Computed values

When Si at the Σ5 (210)[001] symmetric tilt grain boundary in fcc Cu (one solute atom per 0.86 nm²) is calculated with r²SCAN (remark: only its sign was checked against measurements), the Δ(2γ_int) per solute atom in the Rice-Wang model, solute at its most stable site on either fracture surface (negative = embrittling) is -0.10 eV and the W_sep(segregated) − W_sep(clean), solute at the lowest-energy site on either fracture surface is -0.02 J/m².